DFT results

At the r2SCAN level, La3LuN2Se2F2 [Cm, no. 8] shows a mean distance from La to its 3 nearest neighbours of 2.421 Å and a mean distance from Lu to its 3 nearest neighbours of 2.301 Å.